Calculated properties

ωB97M-V//ωB97X-D3(BJ) run on the gas-phase protolysis WO2(NH2)Cl + NH3 → WO2(NH2)2 + HCl (remark: this method missed its lab check on activation energies) finished: enthalpy barrier at 298 K with respect to the free reactants on the singlet potential energy surface = 53.9 kJ/mol
binary-encounter-Bethe (BEB) theory on G0W0 levels//ωB97X-D3(BJ) run on gaseous Se(NHMe)2, name: bis(methylamido)selenium (remark: this method missed its lab check) finished: peak electron-impact TICS = 15.8 Å²
DFT-r2SCAN run on SiO2 in P41212, α-cristobalite structure, in tension along [100], other stresses relaxed finished: strain energy at 32.5% tensile strain = 501.9 meV/atom, strain energy at 35% tensile strain = 588.1 meV/atom, strain energy at 36.7% tensile strain = 648.8 meV/atom, strain energy at 37.1% tensile strain = 665.4 meV/atom, strain energy at 37.5% tensile strain = 679.1 meV/atom, strain energy at 38.1% tensile strain = 701.6 meV/atom
LAK on r2SCAN geometries run on heavily doped Ge (Fd-3m) with Cd substituting for 1.56% of the host atoms (6.8×10²⁰ cm⁻³), non-SOC calculation, ordered array of neutral impurities, host at its undoped r2SCAN lattice constants, conduction band edge defined at L (remark: not checked against measurements) finished: energy of the Γ valley above the CBM (undoped) = 0.032 eV, shift of the Γ-point conduction band valley relative to E_C after doping = -0.007 eV, undoped-host conduction valley offset from the CBM at 0.81 along Γ→X = 0.301 eV, change in E_valley − E_c on doping for the conduction valley at k = 0.81 ΓX = 0.003 eV
DFT-r2SCAN run on amorphous multicomponent oxide with In, Ga and Zn cations in a mole ratio of 1:4:1, In atom (bonded to 6 O; 3.21 Å from the defect) at interstitial H (charge -1; as a hydroxyl; nearest metals Ga at 2.5 Å, In at 2.7 Å, In at 2.8 Å, In at 3.2 Å and Ga at 3.2 Å) (remark: not checked against measurements; a learned potential made the glass; metals trap two of the electrons, and in HSE06 such forms are almost never as stable as charge +1; without the cell's charged background, about 0.2 eV higher per unit of positive charge; with the core hole its sign may differ) finished: initial-state ΔBE(In 1s) vs. the In mean in the defect-free film = 0.12 eV, initial-state In 1s core-level binding energy shift relative to the same atom in the defect-free structure = 0.11 eV
LC-ωPBE-D3(BJ)/SMD//B3LYP-D4 with no outer waters run on [Ge(C₂H₃O₂)(OH)₅]²⁻(aq) + C₂H₄O₂(aq) ⇌ [Ge(C₂H₃O₂)₂(OH)₄]²⁻(aq) + H₂O, ligand, in any protonation state: acetate (remark: not checked against measurements, and ωB97M-V/SMD's mean absolute error on binding constants is 9.3 log units) finished: log K value for the reaction at 25 °C = 3.9
r2SCAN+rVV10//rev-vdW-DF2 run on reaction TiCpCl3* + H* → TiCpCl2* + HCl* on Si/Ti-terminated Ti5Si3(0001) (remark: the same calculation in rev-vdW-DF2 missed its lab check; run without spin, with rev-vdW-DF2's change with spin added; the program warned about an electronic state; the path's real top is probably higher; only an estimate, as no saddle converged) finished: E_act vs. separately adsorbed reactants = 1.79 eV
ωB97M-V/SMD//B3LYP-D4 run on aqueous cleavage of the Ge-H bond of GeH2(GeH3)-H (a cluster model of germanium) by F⁻ with NH4⁺, 3 additional explicit water molecules, 1 M preassociated etchant, direct pathway without adduct formation (remark: this method missed its lab check; ωB97M-V's barriers for Ge and SiGe are far above those from measured etch rates) finished: gas-phase electronic contribution to the activation free energy at 25 °C = 103.2 kJ/mol, implicit solvation term in ΔG‡ (25 °C) = 1.6 kJ/mol, ΔZPVE term in ΔG‡ (25 °C) = -4.1 kJ/mol, thermal enthalpy term ΔH‡_therm of the Gibbs energy of activation at 25 °C = 2.5 kJ/mol, −TΔS‡ at 25 °C = 43.3 kJ/mol